According to r2SCAN+rVV10, Li-Si codoped zincblende GaN with 2.08% and 4.17% of the cations replaced, respectively (stress-free, one quasi-random Ga45Si2LiN48 cell) (remark: the same calculation in HSE06 missed its lab check) has a calculated E$_{g}$ (counting any defect levels) of 1.8 eV.
At the rev-vdW-DF2 level, the reaction Rh(EtCp)(cod)* + H* → Rh(cod)* + EtCpH* on Rh(100) (EtCpH: 1-ethylcyclopentadiene, cod: 1,5-cyclooctadiene) (remark: this method missed its lab check; an adsorbed state has a lower form, perhaps behind a barrier; the program warned about an electronic state; only an estimate, as no saddle converged) shows an activation energy relative to the separately adsorbed reactants of 0.92 eV.
At the optB88-vdW//rev-vdW-DF2 level, the reaction HfCpNCl* → HfCpCl* + N* on Hf/N-terminated HfN(100) (remark: this method puts whole depositions too far uphill) shows a reaction energy relative to isolated adsorbed species, without coadsorbate interactions of 2.06 eV.
At the transition-state theory on r2SCAN+rVV10 level, the etch step (*O)3Si(NH2) + HF(g) → (*O)3SiF + NH3(g) (HF replacing NH2) on α-cristobalite SiO$_{2}$(101) with 4.9 NH$_{2}$ per 100 Å² (1.63 nm² cell) (remark: this method missed its lab check on barriers; the surface is metastable, as it has a lower form) shows a log10 of the rate of passage through the TS in s⁻¹ per free site from the gas-phase reactant at 1 Torr and 250 °C of -0.2, a log10 of the rate of passage through the TS in s⁻¹ per free site from the gas-phase reactant at 1 Torr and 600 °C of 0.8, a common logarithm of the rate coefficient in s⁻¹ for crossing the barrier from the adsorbed state at 25 °C of -2.8, a common logarithm of the rate coefficient in s⁻¹ for crossing the barrier from the adsorbed state at 250 °C of 3.7 and a common logarithm of the rate coefficient in s⁻¹ for crossing the barrier from the adsorbed state at 600 °C of 7.1.
According to PBEsol + Kubo-Greenwood, randomly placed Sn atoms on Mo sites in Mo (space group Im-3m) (12.0 per 100 lattice sites, atoms at rest, averaged over directions) has a residual electrical resistivity of 98.7 μΩ-cm and a residual resistivity per unit defect concentration of 8.2 μΩ cm per % of sites.
At the RPBE//rev-vdW-DF2 level, the reaction TaF$_{5}$* → TaF$_{4}$* + F* on Al-terminated Al$_{3}$Ta(110) precovered with 3.6 CH$_{3}$CH(CH$_{2}$)CH$_{3}$ per nm² (1.4 nm² cell) (remark: the layer rearranges into a higher form than its reference, and a lower one may exist) shows a change in apparent activation energy relative to the clean surface, both measured from the gas phase of 1.82 eV.
At the r2SCAN level, an O atom (bonded to 1 Ga and 3 Zn; 3.35 Å from the defect) at interstitial H (charge -1; as a hydroxyl; nearest metals Zn at 2.4 Å, Zn at 2.6 Å, Zn at 2.7 Å, Zn at 2.7 Å and Zn at 2.7 Å) in non-crystalline Ga-Zn oxide of metal composition Ga:Zn = 1:5 (remark: not checked against measurements; a learned potential made the glass; metals trap two of the electrons, and in HSE06 such forms are almost never as stable as charge +1; includes a lasting rearrangement of the glass; without the cell's charged background, about 0.2 eV higher per unit of positive charge; with the core hole its sign may differ) shows an initial-state O 1s binding energy relative to the average for oxygen in the defect-free film of 0.20 eV and an initial-state chemical shift of the O 1s XPS binding energy from the same atom's defect-free value of -0.09 eV.
At the r2SCAN level, a suspended 0.61 nm diameter [010]-oriented nanowire of Ru$_{2}$Si (space group No. 62) (9 atoms per repeat, as Ru6Si3) (remark: this method missed its lab check on elements' work functions; magnetic here, unlike the bulk, perhaps spuriously) shows a Φ of 4.22 eV.
According to r2SCAN, migration of the $\mathrm{Cd_{N}}$–$\mathrm{V_{N}}$ pair in N$_{2}$TaTi (space group No. 141) (an ordered alloy) has a net atomic charge of Cd from Bader analysis, lowest-energy state of -0.58 e, a magnetic moment of Cd in the lowest-energy state of 0 μ_B, a defect relaxation volume in the ground state of 14.4 Å³, a shortest Cd-Ti distance in the lowest-energy state of 2.38 Å, a shortest Cd-Ta distance in the lowest-energy state of 2.49 Å and a shortest Cd-N distance in the lowest-energy state of 2.79 Å.
According to HSE06, O vacancy with added N near the amorphous Al$_{2}$O$_{3}$/amorphous In$_{3}$GaZn$_{2}$O$_{8}$ interface (2.6 Å into the amorphous In3GaZn2O8 from interface 1) (remark: one site in one model; the defect moves or rebonds away from this site; a lower structure may be missing; includes a wider rearrangement of the stack; an unsure charge correction; not checked against measurements) has a DFT reaction energy of passivation against N$_{2}$ molecules, E$_{F}$ at mid-gap in amorphous In$_{3}$GaZn$_{2}$O$_{8}$ (negative values exothermic) of -0.32 eV and a ΔE$_{pass}$ for NH$_{3}$ → passivated defect + 3/2 H$_{2}$, E$_{F}$ at midgap of a-In$_{3}$GaZn$_{2}$O$_{8}$ (negative = exothermic) of 0.79 eV.
According to TASK on r2SCAN geometries, heavily doped InGaZnO$_{4}$ (R3m) in which 3.1×10²¹ boron atoms per cm³ replace 25% of the zinc atoms (crystal with Ga and Zn in separate layers, periodic array of neutral dopants, at the undoped r2SCAN lattice, site symmetry m, no spin-orbit coupling) (remark: not checked against measurements; the host is distorted throughout the cell; another form is close in energy, and other methods may prefer it) has a M$_{rms}$·V$_{cell}$ for dopant scattering of electrons (q = 1.12 Å⁻¹, states 2.69 eV from E$_{c}$) of 55 eV Å³.
At the G0W0@ωB97X-D3(BJ)//ωB97X-D3(BJ) level, gaseous TaCl4(O2CH) (name: tetrachloro(formato)tantalum) (remark: not checked against measurements) shows an electron binding energy of occupied level 1, numbered downward from the highest with degenerate levels taken together of 11.4 eV, an electron binding energy of occupied level 2, numbered downward from the highest with degenerate levels taken together of 11.7 eV, an electron binding energy of occupied level 3, numbered downward from the highest with degenerate levels taken together of 11.8 eV, an electron binding energy of occupied level 4, numbered downward from the highest with degenerate levels taken together of 12.3 eV, an electron binding energy of occupied level 5, numbered downward from the highest with degenerate levels taken together of 12.5 eV and an electron binding energy of occupied level 6, numbered downward from the highest with degenerate levels taken together of 12.7 eV.